DFT results

r²SCAN+rVV10 gives the etch step *SbH2 + *SbH → *Sb + SbH3(g) (SbH3 forming from SbH2 and a neighbouring SbH; once the site has reacted with 3 HBr) on GaSb(110) (clean surface) (cell area 1.58 nm²) (remark: the path doesn't form the gaseous product) a Sb-H distance at the transition state (a bond that the reaction forms) of 1.88 Å, an antimony–hydrogen separation in the transition state for the bond that breaks of 2.43 Å, a Sb···Ga distance in the TS, shorter of the two bonds that break of 2.64 Å, a Sb···Ga distance in the TS, longer of the two bonds that break of 2.75 Å and a lower bound on the imaginary frequency of the transition state of 368 cm⁻¹.